Fe2TiGa (Fm-3m)
functional: revTPSS
formation energy per atom: -0.41 eV atom⁻¹

YCuAs2 (P4/nmm)
functional: optB86b-vdW
formation energy per atom: -0.87 eV atom⁻¹

monoclinic Fe3Co7 (No. 12)
functional: r2SCAN+rVV10
formation energy per atom: -0.12 eV atom⁻¹

SrSc2O2 (I4/mmm)
functional: GGA-PBEsol
formation energy per atom: -2.29 eV atom⁻¹

tetragonal TiFePd6 (No. 123)
functional: r2SCAN+rVV10
formation energy per atom: -0.42 eV atom⁻¹

tetragonal Zr3Te2 (No. 139)
functional: r²SCAN
formation energy per atom: -0.84 eV atom⁻¹

orthorhombic MgRhBi (No. 62)
functional: r2SCAN+rVV10
formation energy per atom: -0.24 eV atom⁻¹

Ag2CuGeO4 (C2/m)
functional: r2SCAN+U
formation energy per atom: -1.03 eV atom⁻¹